| Crystal | Case | Functional | Remark | Result |
|---|---|---|---|---|
| an O vacancy near the interface of amorphous HfO2 on amorphous Al2O3 | 0.3 Å into the amorphous Al2O3 from interface 2, at a site bonded to 1 Al + 2 Hf | HSE06 | one site in one model; this method missed its lab check | 177Hf isotropic hyperfine interaction at the main spin-bearing atom, charge state +1 126.5 MHz |
| T-phase (P42/nmc) HfO2 (100) film with 8 layers of metal ions and vacuum on both sides | indexing cell: 3.6 × 3.6 × 5.2 Å, adsorbate: O (as peroxide), coverage per face: 3 O per 37 Å² cell | r²SCAN+rVV10 | not checked against measurements; it may have no barrier to the lower form; only metastable | percent change in the distance between cation planes 1 and 2 with respect to the bulk (counting from the side with the higher vacuum level) -7.7 %; percent change in the distance between cation planes 2 and 3 with respect to the bulk (counting from the side with the higher vacuum level) 4.9 %; percent change in the distance between cation planes 3 and 4 with respect to the bulk (counting from the side with the higher vacuum level) 1.2 %; percent change in the distance between cation planes 4 and 5 with respect to the bulk (counting from the side with the higher vacuum level) -1.8 %; percent change in the distance between cation planes 5 and 6 with respect to the bulk (counting from the side with the higher vacuum level) 2.0 %; percent change in the distance between cation planes 6 and 7 with respect to the bulk (counting from the side with the higher vacuum level) 2.2 % |
| the gas-phase protolysis Mo(CH2CHCH2)Cp(CO)2 + HCOOH → Mo(HCOO)Cp(CO)2 + CH3CHCH2 | - | transition-state theory with Eckart tunneling on PW6B95-D3(BJ)//ωB97X-D3(BJ) | the same calculation in ωB97M-V missed its lab check on rates; a lower saddle may exist | log10 k_HPL at 100 °C (k in cm³/molecule/s) -31.2; log10 k_HPL at 200 °C (k in cm³/molecule/s) -27.7; log10 k_HPL at 300 °C (k in cm³/molecule/s) -25.3; log10 k_HPL at 400 °C (k in cm³/molecule/s) -23.6 |
| reaction Ti(NH2)CpCl2* + H* → Ti(NH2)CpCl* + HCl* on N/Ti-terminated TiN(100) | - | rev-vdW-DF2 | this method missed its lab check; only an estimate, as no saddle converged; a reactant or product has no intact minimum | activation energy E_a (reference: reactants adsorbed separately) 2.64 eV |
| hydroxylated (0001) surface of α-quartz SiO2 with 9.7 geminal Si-OH groups per nm² | etch step (*O)2Si(OH)2 + H3PO4(g) → (*O)Si(OH)2(OPO(OH)2) + *OH (H3PO4 breaking the Si-O back bond), 1.44 nm² surface cell | r²SCAN+rVV10 | charges from the smooth valence density | partial charge (Bader) on the reacting silicon at the transition state 3.21 e; partial charge (Bader) on the reacting hydrogen at the transition state 0.67 e |
| unsupported (100) thin film of brookite-phase TiO2 with 6 cation layers | top and bottom surfaces each with 1 HF added per 28 Å², Miller indices of the 9.2 × 5.4 × 5.1 Å cell | r²SCAN+rVV10 | not checked against measurements | in-plane surface stress τ in the direction of the 5.12 Å cell vector (positive in tension) -3.03 N/m; in-plane surface stress normal to the 5.12 Å lattice vector (positive = tensile) -0.55 N/m; magnitude of the surface shear stress along the 5.12 Å cell edge 0.00 N/m |
| reaction 179/14 Ni2Si(s) + Ni(dmap)2(g) → 6/7 Ni31Si12(s) + 1/2 Si3N4(s) + SiO2(s) + 4 C(s) + 6 CH4(g) | dmap: 1-dimethylamino-2-propoxide | optB88-vdW//rev-vdW-DF2 | this method missed its lab check, putting depositions too far uphill | ΔE_elec of reaction -10.15 eV; free energy change of the reaction at 200 °C, 1 bar of each gas -13.87 eV; free energy change of the reaction at 300 °C, 1 bar of each gas -14.53 eV; free energy change of the reaction at 400 °C, 1 bar of each gas -15.18 eV |
| gas-phase dissociative electron attachment e⁻ + ZnEt(CF3) → Zn(CF3) + C2H5⁻ | - | PBE0-D3(BJ)//ωB97X-D3(BJ) | not checked against measurements | 0 K thermochemical limit for the reaction 3.14 eV |